Simulation summary

compound	case	functional	remark	ΔE vs. Pca2_1 [meV per formula unit]
Hf0.5Zr0.5O2 in the monoclinic P21/c phase, Ta substituting on 3.12% of cation sites and N on 1.56% of anion sites	stress-free, one quasi-random Zr16Hf15TaO63N cell	r2SCAN+rVV10	not checked against measurements	-41.3
antipolar orthorhombic (Pbca) HfO2 with Al on 6.25% of the cation sites, Ce on 3.12% of the cation sites and compensating vacancies on 1.56% of the O sites	stress-free, one quasi-random Hf29Al2CeO63 cell	HSE06 on r2SCAN+rVV10 geometries	not checked against measurements	-2.9
antipolar orthorhombic Pbca Hf0.5Zr0.5O2 with an iron cation fraction of 12.5% and a compensating oxygen-vacancy concentration of 3.12% of O sites	stress-free, one quasi-random Hf14Zr14Fe4O62 cell	DFT-PBEsol	not checked against measurements	1.9
Sc/Ta co-doped tetragonal ZrO2 (P42/nmc) with 3.12% Sc and 3.12% Ta on the cation sites	stress-free, one quasi-random Zr30ScTaO64 cell	r2SCAN+rVV10	this method missed its lab check	29.5
Sn-doped t-ZrO2 (P42/nmc) with 6.25% cation substitution and 1.56% of O sites vacant, the vacancies left uncompensated	stress-free, one quasi-random Zr30Sn2O63 cell	DFT (LDA)	the same calculation in r2SCAN+rVV10 missed its lab check	1.1
antipolar orthorhombic Pbca Hf0.5Zr0.5O2 with a gadolinium cation fraction of 6.25% and a compensating oxygen-vacancy concentration of 1.56% of O sites	stress-free, one quasi-random Hf15Zr15Gd2O63 cell	DFT-PBEsol	not checked against measurements	-9.6
Sn:HfO2 in the antipolar Pbca phase, 18.8 cation% Sn	stress-free, one quasi-random Hf26Sn6O64 cell	r2SCAN+rVV10	not checked against measurements	-14.8
antipolar orthorhombic (Pbca) HfO2 with Ti on 6.25% of the cation sites	stress-free, one quasi-random Hf30Ti2O64 cell	HSE06 on r2SCAN+rVV10 geometries	not checked against measurements	-9.7
HfO2 in the tetragonal P42/nmc structure with La replacing 3.12% of the cations and F replacing 1.56% of the anions	stress-free, one quasi-random Hf31LaO63F cell	DFT-PBEsol	the same calculation in r2SCAN+rVV10 missed its lab check	65.5
monoclinic P21/c phase of ZrO2 with 12.5% substitutional V on the cation sublattice, compensated by vacancies on 3.12% of the same sublattice	stress-free, one quasi-random Zr27V4O64 cell	DFT-r2SCAN	not checked against measurements	-50.7
antipolar orthorhombic Pbca ZrO2 with a lead cation fraction of 9.38% and a compensating oxygen-vacancy concentration of 4.69% of O sites	stress-free, one quasi-random Zr29Pb3O61 cell	DFT-r2SCAN	not checked against measurements	-4.0
tetragonal (P42/nmc) ZrO2 with Te on 3.12% of the cation sites	stress-free, one quasi-random Zr31TeO64 cell	DFT (LDA)	the same calculation in r2SCAN+rVV10 missed its lab check	18.8
orthorhombic HfO2 (Pbcn, nonpolar) with cation substitution levels of 3.12% Y and 3.12% Gd and a compensating O-site vacancy fraction of 1.56%	stress-free, one quasi-random Hf30YGdO63 cell	r2SCAN+rVV10	not checked against measurements	87.9
antipolar o-ZrO2 (Pbca) containing 6.25% Al and 6.25% Sc on a cation basis plus compensating V_O on 3.12% of the O sublattice	stress-free, one quasi-random Zr28Al2Sc2O62 cell	DFT-r2SCAN	not checked against measurements; a more distorted form of the stress-free polar phase is lower	-1.3
monoclinic (P21/c) HfO2 with Gd on 6.25% and Ti on 3.12% of cation sites and compensating vacancies on 1.56% of O sites	stress-free, one quasi-random Hf29Gd2TiO63 cell	DFT-PBEsol	not checked against measurements	-53.2
charge-compensated Sr-doped tetragonal Hf0.5Zr0.5O2 (P42/nmc) with Sr on 9.38% of cation sites and vacancies on 4.69% of O sites	stress-free, one quasi-random Zr15Hf14Sr3O61 cell	DFT (LDA)	the same calculation in r2SCAN+rVV10 missed its lab check; the tetragonal cell is distorted, and is tetragonal only on average; nearer to cubic than to tetragonal	-61.8
P21/c monoclinic phase of HfO2 with Be dopants at 9.38% of cation sites and charge-neutralizing O vacancies at 4.69% of sites	stress-free, one quasi-random Hf29Be3O61 cell	DFT (LDA)	not checked against measurements; the polar phase is strongly distorted; a more distorted form of the stress-free polar phase is lower	-54.9
Lu/Nb co-doped tetragonal HfO2 (P42/nmc) with 3.12% Lu and 3.12% Nb on the cation sites	stress-free, one quasi-random Hf30LuNbO64 cell	HSE06 on r2SCAN+rVV10 geometries	the same calculation in r2SCAN+rVV10 missed its lab check	66.1
monoclinic HfO2, space group P21/c, with La on 12.5% and Mo on 6.25% of cation sites	stress-free, one quasi-random Hf26La4Mo2O64 cell	DFT (LDA)	not checked against measurements; the monoclinic phase is strongly distorted	-13.6
monoclinic ZrO2, space group P21/c, with La on 12.5% and Ta on 12.5% of cation sites	stress-free, one quasi-random Zr24La4Ta4O64 cell	r2SCAN+rVV10	not checked against measurements; the polar phase is strongly distorted	14.0
W-doped nonpolar orthorhombic Hf0.5Zr0.5O2 (Pbcn) with 12.5% W and 6.25% compensating vacancies, both as fractions of the cation sites	stress-free, one quasi-random Zr14Hf12W4O64 cell	DFT-PBEsol	not checked against measurements; the polar phase is strongly distorted	-7.3
monoclinic HfO2, space group P21/c, with La on 12.5% and Nb on 12.5% of cation sites	stress-free, one quasi-random Hf24La4Nb4O64 cell	HSE06 on r2SCAN+rVV10 geometries	not checked against measurements	-23.0
P21/c monoclinic phase of HfO2 with Al dopants at 18.8% of cation sites and charge-neutralizing O vacancies at 4.69% of sites	stress-free, one quasi-random Hf26Al6O61 cell	DFT (LDA)	not checked against measurements; the polar phase is strongly distorted	-82.2
antipolar orthorhombic (Pbca) HfO2 with Gd on 6.25% of the cation sites and compensating vacancies on 1.56% of the O sites	stress-free, one quasi-random Hf30Gd2O63 cell	DFT-r2SCAN	not checked against measurements	-12.5